Simulation summary

r²SCAN-D4//ωB97X-D3(BJ) run on the gas-phase dissociative ionization e⁻ + Al(C5Me5)Me2 → Al(C5Me5)Me⁺ + CH3 + 2 e⁻ (remark: not checked against measurements) finished: 0 K thermochemical threshold energy = 7.68 eV
B2GP-PLYP-D3(BJ)//ωB97X-D3(BJ) run on gas-phase dissociative ionization e⁻ + TeMe(NCO) → Te(NCO) + CH3⁺ + 2 e⁻ (remark: not checked against measurements) finished: 0 K thermochemical threshold energy = 11.95 eV